DD-PBE0 on HSE06 geometries predicts that interstitial H next to interstitial N in 4H-SiC (P63mc) (4H polytype, charge +1, spin 1/2, about Cs symmetry, nucleus: C with 4 Si at 1.84 to 1.91 Å, 2.7 Å from the atom with the most spin, mean of 2 alike) has an isotropic ¹³C hyperfine coupling a of 14.8 MHz, an axial ¹³C hyperfine coupling b (A∥ = a + 2b) of 3.28 MHz and a net spin on the atom (in its Voronoi cell) of 0.028 electrons.